Computed values

Within DD-PBE0 on HSE06 geometries, S on O's site next to a vacancy of O in monoclinic HfO2 (P21/c) (charge +1, spin 1/2, on the O site with 3 Hf at a mean 2.08 Å and the O site with 3 Hf at a mean 2.08 Å, about C1 symmetry, nucleus: S with 4 Hf at 2.37 to 2.94 Å, part of the defect, 3.82 Å from the atom with the most spin) is found to have a C<sub>Q</sub>(³³S) of 8.45 MHz and a spin-up minus spin-down electron count in the atom's Voronoi cell of 0.080 electrons.
Within r2SCAN on HSE06 geometries, a defect pair of a substitutional sulfur dopant and a substitutional antimony dopant in Si (silicon) (charge 0, spin 1/2, about C3v symmetry, nucleus: S with 3 Si at 2.31 Å, part of the defect, 2.31 Å from the atom with the most spin) (remark: the cell is far too small for this state) is found to have a C<sub>Q</sub>(³³S) of 27.2 MHz and a spin-up minus spin-down electron count in the atom's Voronoi cell of 0.028 electrons.
A defect pair of a sulfur atom occupying an arsenic lattice site and a vacant gallium site in GaAs (gallium arsenide) (charge 0, spin 1, about Cs symmetry, nucleus: S with 3 Ga at 2.37 Å, part of the defect, 4.01 Å from the atom with the most spin) was studied in PBEsol on HSE06 geometries (remark: the ground state is unsure), where its C<sub>Q</sub>(³³S) equals 18.5 MHz and its spin-up minus spin-down electron count in the atom's Voronoi cell equals 0.015 electrons.